DFT results

We ran r2SCAN meta-GGA on Sc₃Ni₄Ge₄ in Immm and found that its ρph(300 K) along the best-conducting direction (r2SCAN, SOC-corrected where applicable) is 28.83 μΩ·cm.